formula  symmetry  system  method  remark  result
SiMe3F adsorbed on Ru(0001), with a quarter layer of O in hcp hollows (2×2)  -  intact molecule, surface coverage 0.99 nm^-2  rev-vdW-DF2  not checked against measurements  adsorbate binding energy Eb (more negative = stronger binding) -0.67 eV
splitting of SiHN(CH3)2* into N(CH3)2* and SiH* on the tetragonal WSi2(112) surface with silicon as the outermost layer  -  -  harmonic transition-state theory on optB88-vdW//rev-vdW-DF2  the same calculation in rev-vdW-DF2 missed its lab check on barriers; the surface itself rearranges  log10 k_fwd (s⁻¹) at 200 °C 12.5; log10 k_fwd (s⁻¹) at 300 °C 12.6; log10 k_fwd (s⁻¹) at 400 °C 12.7
InGaZnO4 in the amorphous phase  -  In atom (bonded to 5 O; 3.38 Å from the defect) at an O vacancy (charge +2; the missing O was bonded to 1 Ga and 2 Zn; nearest metals Zn at 1.9 Å, Ga at 2.1 Å, Zn at 2.6 Å, Zn at 2.8 Å and Zn at 3.3 Å)  HSE06 on r2SCAN geometries  such values missed their lab check, which had only other elements; a learned potential made the glass  quadrupole coupling constant C_Q of ¹¹⁵In -181 MHz
am-HfO2 with a surface OH concentration of 6.7 per nm²  -  F atom (in ClF, which has no bond to the surface; bonded to Cl; accepting an H bond from O) of reacted ClF3 (split into ClF (with no bond to the surface) and 2 × F (on Hf)), surface coverage 0.84 nm⁻²  PBEsol ΔSCF on r2SCAN+rVV10 geometries  its lab check passed, but had no case like this; one small patch, and a learned potential made the glass; other products may be lower; less sure, as electrons probably drifted into a level that the hole pulls down  F 1s binding energy (referenced to the vacuum level of the adsorbate-free surface, calibrated to one measured line) 689.61 eV
reaction Ta((CH3)3CN)(N(CH3)2)2(NH2)* → Ta((CH3)3CN)(HN(CH3)2)(N(CH3)2)(NH)* on N-terminated ε-TaN(10-11)  -  -  optB88-vdW//rev-vdW-DF2  the same calculation in rev-vdW-DF2 missed its lab check  energy barrier for the surface reaction from the adsorbed initial state 0.84 eV
dehydrated amorphous SiO2 surface exposing strained silicon atoms and bearing 1.4 free OH groups per square nanometer  -  C atom (bonded to 3 H and C) of intact adsorbed MeCHO, surface coverage 0.69 nm⁻²  HSE06 ΔSCF on r2SCAN+rVV10 geometries  its lab check passed, but had no case like this; one small patch, and a learned potential made the glass; the surface is metastable, as it has a lower form; at best metastable, as a reacted form is lower; less sure, as electrons probably drifted into a level that the hole pulls down  C 1s binding energy (referenced to the vacuum level of the adsorbate-free surface, calibrated to one measured line) 292.10 eV
Si-I  -  sulfur-vacancy complex, total spin moment of 0 μB in the 0 charge state and 1 μB in the -1 charge state  HISS  the spin is unsure; a lower electronic state was found; other motions may carry the capture; the carrier changes its orbital on the way; such barriers missed their lab check, and real ones can be far lower  Marcus hole-capture barrier, q = -1 1.05 eV
the reaction HBr* + O* → OH* + Br* on Si-terminated tetragonal MoSi2(112)  -  -  harmonic transition-state theory on optB88-vdW//rev-vdW-DF2  the same calculation in rev-vdW-DF2 missed its lab check on barriers; the surface itself rearranges  log10 of the forward rate constant in site⁻¹ s⁻¹ at 200 °C and unit coverages 12.2; log10 of the forward rate constant in site⁻¹ s⁻¹ at 300 °C and unit coverages 12.0; log10 of the forward rate constant in site⁻¹ s⁻¹ at 400 °C and unit coverages 12.0; log10 kb (s⁻¹ per site, unit coverages) at 300 °C -1.5
HfSiO4  I4_1/amd, no. 141  interstitial hydrogen atom next to a nitrogen-on-oxygen substitution, charge +1, spin 1/2, about C1 symmetry, nucleus: O with 1 Si at 1.61 Å and 2 Hf at 2.18 to 2.26 Å, 2.54 Å from the atom with the most spin  DFT-HSE06  this charge is never the stable one  ¹⁷O HFC principal value Aii (lowest in magnitude) -0.09 MHz; intermediate-magnitude principal value of the ¹⁷O hyperfine tensor -0.28 MHz; ¹⁷O A-tensor eigenvalue of largest magnitude -23.1 MHz; core-polarisation term of the isotropic ¹⁷O HFCC 6.05 MHz
clean Rh(111)  -  Cl atom (in AlCl2; bonded to Al) of the adsorbed product of the step AlCl3 → AlCl2* + Cl*, surface coverage 1.01 nm⁻²  RPBE ΔSCF on r2SCAN+rVV10 geometries  its lab check passed, but had no case like this; the product may have lower forms  chlorine 2p3/2 electron binding energy below the Fermi level after calibration against a single experimental peak 198.38 eV
the reaction MoO(OH)Cl2* → MoOCl2* + OH* on Mo/N-terminated β-Mo2N(001)  -  -  RPBE//rev-vdW-DF2  this method puts whole depositions too far uphill  reaction energy E_rxn, non-interacting separate adsorbates 0.84 eV
clean Mo(100) surface after uptake of 7.6 F atoms/nm²  -  reaction 1/2 F2(g) → F(surface), surface unit cell of 0.79 nm²  RPBE//r2SCAN+rVV10  r2SCAN+rVV10 missed its lab check; r2SCAN+rVV10's magnetism here may be an artefact  mean energy of reaction for building up this coverage from zero -4.02 eV; avg. reaction energy, initial coverage 5.1 nm⁻², final coverage as stated -4.04 eV
a free-standing (112) film of 4 cation layers cut from tetragonal (P42/nmc) ZrO2  -  indexed on a 3.6 × 3.6 × 5.2 Å cell, bare  r2SCAN+rVV10  not checked against measurements; the film left that phase as it relaxed, and what it became depends on the search  mean cation–O bond length for 3-coordinate O at the surface 2.15 angstrom; ⟨q_Bader⟩ of surface O_3c -1.31 e
gaseous RuI(CO)⁻  -  triplet, anion of: carbonyliodoruthenium  ωB97X-D3(BJ)  -  Hirshfeld atomic charge of Ru -0.03 e; Hirshfeld atomic charge of I -0.55 e; charge on the carbonyl ligand from Hirshfeld population analysis -0.42 e; integrated spin density on the Ru atom (Hirshfeld partitioning) 1.98; integrated spin density on the I atom (Hirshfeld partitioning) 0.03; Hirshfeld spin population of the CO ligand 0.00
the reaction CoCl2* → CoCl* + Cl* on Si-terminated CoSi2(111)  -  -  r2SCAN+rVV10//rev-vdW-DF2  this method puts whole depositions too far uphill  reaction energy E_rxn, non-interacting separate adsorbates -0.07 eV
pristine (101) facet of anatase TiO2  -  etch step *TiCl3 + HCl(g) → *TiCl3-Cl + H (on 1 O) (HCl splitting its H-Cl bond; once the site has reacted with 3 HCl), surface unit cell of 1.16 nm²  rev-vdW-DF2//r2SCAN+rVV10  not checked against measurements  energy of adsorption before the reaction step (negative if bound) -0.56 eV
SiHN(CH3)2* dissociation into N(CH3)2* and SiH* on the Ni/Si-terminated NiSi(111) surface  -  -  optB88-vdW//rev-vdW-DF2  the same calculation in rev-vdW-DF2 missed its lab check  energy barrier for the surface reaction from the adsorbed initial state 0.21 eV
gaseous Co(CO)(NO)  -  name: carbonyl(nitrosyl)cobalt  ωB97M-V//ωB97X-D3(BJ)  spin-contaminated; not a one-electron transition, so may not be a spectrum's first strong band  ionisation energy (vertical) 7.53 eV
gas-phase reaction GeH3(OMe) → GeH2(OMe) + H  -  -  a collision-limit estimate on r2SCAN-D4//PBE0-D3(BJ)  not checked against measurements  upper limit of log10 k∞ (k∞ in s⁻¹) at 200 °C -19.7; upper limit of log10 k∞ (k∞ in s⁻¹) at 300 °C -13.3; upper limit of log10 k∞ (k∞ in s⁻¹) at 400 °C -8.7
trigonal Te  P3_121, no. 152  interstitial fluorine atom, Δμi = 0 for all elements, relative to the elemental phases  r2SCAN+rVV10 with HSE06 band edges  an unsure finite-size correction; a lower state may be missing; not checked against measurements  formation energy (EF = Eg/2) -1.68 eV; equilibrium charge state for a mid-gap Fermi level 1 e
gaseous RhF  -  name: rhodium monofluoride  ωB97M-V//ωB97X-D3(BJ)  -  spin multiplicity of the ground state 3
amorphous Ga-Zn oxide (Ga:Zn = 5:1)  -  O atom (bonded to 2 Ga and 1 Zn; 2.36 Å from the defect) at an O vacancy (charge +2; the missing O was bonded to 3 Ga and 1 Zn; nearest metals Ga at 1.9 Å, Zn at 2.4 Å, Ga at 2.4 Å, Ga at 2.5 Å and Ga at 3.2 Å)  DFT-r2SCAN  such values missed their lab check; a learned potential made the glass  ¹⁷O NMR quadrupolar coupling parameter C_Q 5.07 MHz; quadrupolar asymmetry 0.26
gas-phase dissociation AsCl2(NEtMe)⁺ → AsCl2 + NEtMe⁺ (rearranged)  -  -  ωB97M-V//ωB97X-D3(BJ)  not checked against measurements; the ion is at best metastable  dissociation energy D_0 -0.60 eV
cyclo[CH(SiCl)CHCHCHCH]* -> (Cp)* + SiCl* on Co/Si-terminated CoSi(100)  -  -  optB88-vdW//rev-vdW-DF2  the same calculation in rev-vdW-DF2 missed its lab check  energy barrier for the surface reaction from the adsorbed initial state 0.74 eV